DFT results

| Compound | System | Functional | Remark | Log10 of the reaction probability per collision from the gas (300 °C, if the layer doesn't block it) |
|---|---|---|---|---|
| dissociation of adsorbed HCHO into adsorbed HCO and H on Mo(110) at an EtCp precoverage of 2.3 nm⁻² | 1.75 nm² cell | harmonic transition-state theory on optB88-vdW//rev-vdW-DF2 | the same calculation in rev-vdW-DF2 missed its lab check on clean surfaces' barriers; any barrier to entering the layer is left out | 0.0 |
| the reaction Ru(cymene)(tmm)* → Ru(tmm)* + cymene* on Ru(0001) precovered with 5.0 H per nm² | 1.59 nm² cell, cymene: p-cymene, tmm: trimethylenemethane | harmonic transition-state theory on rev-vdW-DF2 | this method missed its lab check on clean surfaces' barriers; the search may have missed a lower arrangement of the layer; any barrier to entering the layer is left out; the saddle is mainly another motion than the bond's breaking; may be too fast, as any rise to the separated fragments isn't counted | 0.0 |
| Mo(PF₃)₆* splitting into Mo(PF₃)₅* and PF₃* on the (112) facet of tetragonal MoSi₂, Si-terminated, with 3.6 CH₃ per nm² preadsorbed | 1.65 nm² cell | harmonic transition-state theory on RPBE//rev-vdW-DF2 | the barrier may be too high, as the path starts above the reactants' lowest state; only an estimate, as no saddle converged; may be too fast, as any rise to the separated fragments isn't counted | -25.3 |
| the reaction N2H4* → 2 NH2* on Ir(211) precovered with 1.6 hfac per nm² | 1.82 nm² cell, hfac: hexafluoroacetylacetonate | harmonic transition-state theory on optB88-vdW//rev-vdW-DF2 | the same calculation in rev-vdW-DF2 missed its lab check on clean surfaces' barriers; any barrier to entering the layer is left out | 0.0 |
| reaction Rh(C2H4)2(acac)* → Rh(CH3C(O)CHC(CH2)O)(C2H4)2* + H* on Rh(111) precovered with 6.4 CH3 per nm² | 1.57 nm² cell, acac: acetylacetonate | harmonic transition-state theory on rev-vdW-DF2 | this method missed its lab check on clean surfaces' barriers; the barrier may be too high, as the path starts above the reactants' lowest state; any barrier to entering the layer is left out; may be too fast, as any rise to the separated fragments isn't counted | -7.6 |
| reaction Ru(Me-amd)2(CO)2* → Ru(CH3NC(CH3)NCH2)(Me-amd)(CO)2* + H* on Al-terminated RuAl(100) precovered with 1.9 CH3CH(CH2)CH3 per nm² | 1.61 nm² cell, Me-amd: N,N'-dimethylacetamidinate | harmonic transition-state theory on RPBE//rev-vdW-DF2 | any barrier to entering the layer is left out; may be too fast, as any rise to the separated fragments isn't counted | -22.8 |
| the reaction Si3H8* → SiH3SiHSiH3* + H* on Si-terminated Mo3Si(110) precovered with 3.0 CO per nm² | 1.35 nm² cell | harmonic transition-state theory on rev-vdW-DF2 | this method missed its lab check on clean surfaces' barriers | 0.0 |
| reaction Ni(Me-amd)2* → Ni(CH3NC(CH3)NCH2)(Me-amd)* + H* on Al/Ni-terminated NiAl(110) precovered with 2.4 Me-amd per nm² | 1.64 nm² cell, Me-amd: N,N'-dimethylacetamidinate | harmonic transition-state theory on rev-vdW-DF2 | this method missed its lab check on clean surfaces' barriers; any barrier to entering the layer is left out; may be too fast, as any rise to the separated fragments isn't counted | -5.7 |